[PBEsol] LiAu3 [Pm-3m], (111) surface, 6.9 Å film: work function = 4.79 eV
[PBE] Al2Cu3, (001)-oriented film, ~10 Å slab cut parallel to {103} of the tetragonal parent structure, with Sn occupying the outermost Al sites: work function = 4.37 eV
[PBE] CoAs2 (cobalt diarsenide) [P21/c], (0 0 1)-oriented surface, d_slab = 10.6 Å: work function = 4.55 eV
[optB88-vdW] NiIrSi2 [Pmn21], (0 1 0)-oriented surface, d_slab = 10.5 Å: work function = 5.18 eV